Computed values

Ta5Pt in Cmmm / HSE06 / energy of formation: -0.3 eV per atom
W₂AuPd₃ in Pmm2, No. 25 / LDA (remark: doubtful: it includes the strain energy of another functional's geometry) / energy of formation: 0.0 eV per atom